Simulation summary

Calculations on Pd2AuIn in Pmma with r²SCAN yield a number of electrons in occupied 5p states per In atom of 2.1 and a barycentre of the filled part of the In 5p band referenced to the Fermi energy of -4.07 eV.
With r²SCAN, we obtain for IrNi₂Ba in R3m an ε_2 at 0.5 eV excluding the intraband (Drude) term of 64, an ε_2 at 0.75 eV excluding the intraband (Drude) term of 47, an ε_2 at 1 eV excluding the intraband (Drude) term of 41, an ε_2 at 1.25 eV excluding the intraband (Drude) term of 38, an ε_2 at 1.5 eV excluding the intraband (Drude) term of 28 and an ε_2 at 2 eV excluding the intraband (Drude) term of 15.
Calculations on Sn₂AuAg₂ in P1̄ with r²SCAN yield a number of electrons in occupied 5p states per Sn atom of 2.8 and a barycentre of the filled part of the Sn 5p band referenced to the Fermi energy of -3.26 eV.
Calculations on Ba₃TlI₂ in Immm with r2SCAN+rVV10 yield a worst-axis resistivity scaling figure of merit ρ_0 × λ of 116 ×10⁻¹⁶ Ω m².